Q: What does GFN1-xTB (tight binding) give for ordered Si0.5Sn0.5 (space group Fm-3m, no. 225)?
A: The energy difference ΔE with respect to the P3m1 phase is -177.3 meV/atom.

Task: estimate the revPBE result for wurtzite ZnS (space group P6_3mc, no. 186).
Answer: energy difference ΔE with respect to the P3m1 phase 1.88 meV/atom

Task: estimate the MACE-MPA-0 (machine-learned potential) result for 2H-CuAlO2 (space group P63/mmc).
Answer: energy difference ΔE with respect to the P3m1 phase -416.0 meV/atom

Q: What does DFT (LDA) give for 6H-SiC (space group P6_3mc, no. 186) (initialized in form 1 of P63mc) (remark: doubtful: it includes the strain energy of another functional's geometry)?
A: The energy difference ΔE with respect to the P3m1 phase is -777.9 meV/atom.

Q: What does DFT-PBE give for LiAlO2 (space group R3m, no. 160)?
A: The energy difference ΔE with respect to the P3m1 phase is -147.6 meV/atom.

Q: What does r2SCAN+D3(BJ) give for ordered Cd0.5Zn0.5Se (space group R3m, no. 160)?
A: The energy difference ΔE with respect to the P3m1 phase is -2.55 meV/atom.

Task: estimate the DFT-PBE result for ordered In0.5Sc0.5N (space group Pna2_1, no. 33).
Answer: energy difference ΔE with respect to the P3m1 phase -4.25 meV/atom

Q: What does BLYP give for CdZnTe2 (space group R3m) (remark: doubtful: it includes the strain energy of another functional's geometry)?
A: The energy difference ΔE with respect to the P3m1 phase is -7.08 meV/atom.

Task: estimate the DFT-PBEsol result for ordered Mg0.75Zn0.25O (space group Pm-3m, no. 221) (remark: doubtful: it includes the strain energy of another functional's geometry).
Answer: energy difference ΔE with respect to the P3m1 phase -78.02 meV/atom

Q: What does WC give for ZnSnAs2 (space group P-4m2) (remark: doubtful: it includes the strain energy of another functional's geometry)?
A: The energy difference ΔE with respect to the P3m1 phase is -43.39 meV/atom.

Q: What does WC give for CuAu-I ordered In0.5Ga0.5As?
A: The energy difference ΔE with respect to the P3m1 phase is -18.20 meV/atom.

Q: What does DFT (LDA) give for SnSi2 (space group I4/mmm, no. 139) (remark: doubtful: it includes the strain energy of another functional's geometry)?
A: The energy difference ΔE with respect to the P3m1 phase is 176.9 meV/atom.

Q: What does DFT-PBE give for ordered In0.5Al0.5N (space group Pna2_1, no. 33)?
A: The energy difference ΔE with respect to the P3m1 phase is -109.8 meV/atom.

Task: estimate the PET-OMat-S (machine-learned potential) result for ordered ZnS0.5Se0.5 (space group R3m, no. 160).
Answer: energy difference ΔE with respect to the P3m1 phase -1.63 meV/atom

Task: estimate the DFT-PBEsol result for ordered PbS0.5Te0.5 (space group P4/mmm, no. 123).
Answer: energy difference ΔE with respect to the P3m1 phase 14.50 meV/atom

Task: estimate the PBE+D3 result for Ga2AsBi (space group P-4m2) (remark: doubtful: it includes the strain energy of another functional's geometry).
Answer: energy difference ΔE with respect to the P3m1 phase -23.54 meV/atom